Task: estimate the r2SCAN meta-GGA result for amorphous SiO₂/largely crystalline HfO₂ with a mixed oxide layer of 50% Nb and 50% Zr at 10.9×10¹⁴ cations/cm² (remark: a learned potential made the glass; this method failed its lab check).
Answer: threshold shift -0.252 V, added thickness 4.464 Å and energy per cation from its crystalline oxide 0.224 eV

Task: estimate the r2SCAN meta-GGA result for an a-SiO₂/largely crystalline HfO₂ stack with a dipole layer of 75% Sr/25% V oxide (remark: a learned potential made the glass).
Answer: threshold shift -0.966 V, added thickness 2.756 Å and energy per cation from its crystalline oxide -1.080 eV

Task: estimate the r2SCAN meta-GGA result for amorphous SiO2/largely crystalline HfO2 with an oxide layer of 50% Al and 50% Ca, at 3.6×10¹⁴ cations/cm² (remark: a learned potential made the glass; this method failed its lab check).
Answer: threshold shift -0.305 V, added thickness 1.058 Å and energy per cation from its crystalline oxide -0.191 eV

Q: What does r2SCAN meta-GGA give for an a-SiO₂/largely crystalline HfO₂ stack with a dipole layer of 75% Al/25% Sn oxide (remark: a learned potential made the glass)?
A: The threshold shift is -0.050 V, the added thickness is 2.180 Å and the energy per cation from its crystalline oxide is 0.542 eV.

Q: What does r2SCAN meta-GGA give for amorphous SiO₂/largely crystalline HfO₂ with a mixed oxide layer of 50% B and 50% Ca at 10.9×10¹⁴ cations/cm² (remark: a learned potential made the glass; this method failed its lab check)?
A: The threshold shift is -0.853 V, the added thickness is 3.084 Å and the energy per cation from its crystalline oxide is -0.407 eV.

Task: estimate the r2SCAN meta-GGA result for amorphous SiO2/largely crystalline HfO2 with an oxide layer of 75% Ag and 25% Ti (remark: a learned potential made the glass).
Answer: threshold shift -0.882 V, added thickness 2.017 Å and energy per cation from its crystalline oxide -0.034 eV

Q: What does r2SCAN meta-GGA give for an a-SiO₂/largely crystalline HfO₂ stack with a dipole layer of 75% Ti/25% Ga oxide (remark: a learned potential made the glass)?
A: The threshold shift is 0.003 V, the added thickness is 2.336 Å and the energy per cation from its crystalline oxide is 0.202 eV.

Task: estimate the r2SCAN meta-GGA result for a-SiO₂/largely crystalline HfO₂ with an oxide layer holding 3.6×10¹⁴ Mg cations per cm² (remark: a learned potential made the glass; this method failed its lab check).
Answer: threshold shift -0.235 V, added thickness 0.779 Å and energy per cation from its crystalline oxide 0.107 eV

Q: What does r2SCAN meta-GGA give for an a-SiO₂/largely crystalline HfO₂ stack with a dipole layer of 75% P/25% Ga oxide (remark: a learned potential made the glass)?
A: The threshold shift is -0.287 V, the added thickness is 3.449 Å and the energy per cation from its crystalline oxide is -0.555 eV.

Task: estimate the r2SCAN meta-GGA result for an a-SiO₂/largely crystalline HfO₂ stack with a dipole layer of 50% Ac/50% Sn oxide (remark: a learned potential made the glass).
Answer: threshold shift -0.503 V, added thickness 3.063 Å and energy per cation from its crystalline oxide -0.007 eV

Q: What does r2SCAN meta-GGA give for an a-SiO₂/largely crystalline HfO₂ stack with a dipole layer of 75% In/25% Ti oxide (remark: a learned potential made the glass)?
A: The threshold shift is -0.043 V, the added thickness is 2.381 Å and the energy per cation from its crystalline oxide is 0.314 eV.

Task: estimate the r2SCAN meta-GGA result for amorphous SiO₂/largely crystalline HfO₂ with a mixed oxide layer of 50% Dy and 50% Zr at 3.6×10¹⁴ cations/cm² (remark: a learned potential made the glass; this method failed its lab check).
Answer: threshold shift -0.064 V, added thickness 1.340 Å and energy per cation from its crystalline oxide 0.069 eV

Q: What does r2SCAN meta-GGA give for amorphous SiO2/largely crystalline HfO2 with an oxide layer of 75% Ba and 25% Ca (remark: a learned potential made the glass)?
A: The threshold shift is -1.330 V, the added thickness is 2.842 Å and the energy per cation from its crystalline oxide is -1.245 eV.

Task: estimate the r2SCAN meta-GGA result for amorphous SiO2/largely crystalline HfO2 with an oxide layer of 75% Nb and 25% Ac (remark: a learned potential made the glass).
Answer: threshold shift -0.181 V, added thickness 3.356 Å and energy per cation from its crystalline oxide -0.333 eV

Task: estimate the r2SCAN meta-GGA result for an a-SiO₂/largely crystalline HfO₂ stack with a dipole layer of 50% Nb/50% Tl oxide (remark: a learned potential made the glass).
Answer: threshold shift -0.577 V, added thickness 3.098 Å and energy per cation from its crystalline oxide -0.525 eV